First-principles data

At the DFT-LDA level, BaCd2O3 [P-3m1] (remark: without LO-TO splitting) shows a maximum zone-center phonon frequency (no LO-TO splitting) of 455 cm⁻¹. According to r2SCAN meta-GGA, Zr₂Pt₂GePb [R3m] has a density of 11.20 g/cm3, a mean nearest-neighbour (NN) spacing of 2.671 angstrom, an a-axis length of 4.461 angstrom, a c of 22.00 angstrom and an average distance from the Pb site to its 4 nearest neighbors of 2.785 angstrom.